Simulation summary

formula  system  theory  remark  Si 2p binding energy shift with respect to the average in the interior of defect-free 4H-SiC [eV]  initial-state component of the Si 2p binding-energy shift, referenced to the average peak position inside pristine 4H-SiC [eV]  final-state (FS) part of the silicon 2p photoemission line shift from the interior average of the 4H-SiC in the absence of the defect [eV]
4H-SiC(11$\bar{2}$0)/SiO$_2$ interface structure  Si atom (bonded to 2 O at 1.62 Å and 2 C at 1.78 to 1.91 Å; 2.6 Å from the defect's centre; 0.2 Å into the amorphous SiO2 from the interface) at Si on C's site (charge 0; 2.0 Å into the 4H-SiC from the interface) in a stack  PBEsol ΔSCF on HSE06 geometries  atoms' shifts narrowly missed their lab check; one small model of the interface; the frozen core made Si's shifts 12% too large in test molecules; includes this model's interface dipole  0.64  0.13  0.51